Calculated properties

Formula & Symmetry & Functional & Remark & Result \\
\hline
LiAgAl$_{2}$S$_{4}$ & #82 & PBEsol & - & harmonic mean of the directional hole effective masses 1.591 mₑ; G$_{VRH}$ 21.99 GPa; E$_{Hill}$ 58.67 GPa; stiffness matrix element C11 78.93 GPa; stiffness matrix element C12 46.53 GPa \\
Tl$_{2}$SnPbSe$_{3}$ & #8 & r²SCAN & - & harmonic mean of the directional hole effective masses 0.192 mₑ \\
Rb$_{3}$VSe$_{4}$ & #217 & PBEsol & - & harmonic mean of the directional hole effective masses 1.073 mₑ \\
K3Nb2BiO9 & P-3m1 & vdW-DF3-opt1 & doubtful & harmonic mean of the directional hole effective masses 1.414 mₑ \\
Ti2Fe3P2 & R3m & WC & - & harmonic mean of the directional hole effective masses 0.626 mₑ \\
Ag$_{2}$Hf$_{2}$NbPO$_{10}$ & #5 & BLYP & doubtful & harmonic mean of the directional hole effective masses 4.535 mₑ \\
CsPdO$_{6}$Cl & #149 & PBEsol & doubtful: two programs disagree under PBEsol & harmonic mean of the directional hole effective masses 4.626 mₑ \\
LuInS$_{2}$ & #160 & N12 & - & harmonic mean of the directional hole effective masses 0.331 mₑ \\
Na$_{2}$In$_{3}$Cl$_{5}$ & #12 & BLYP & - & harmonic mean of the directional hole effective masses 1.559 mₑ \\
Ca$_{3}$S$_{2}$Te & #164 & TASK & - & harmonic mean of the directional hole effective masses 0.535 mₑ \\
CsCuC$_{2}$ & #123 & r2SCAN+SOC & doubtful & harmonic mean of the directional hole effective masses 0.941 mₑ \\
LiNaMoS$_{4}$ & #82 & PBEsol & - & harmonic mean of the directional hole effective masses 1.932 mₑ \\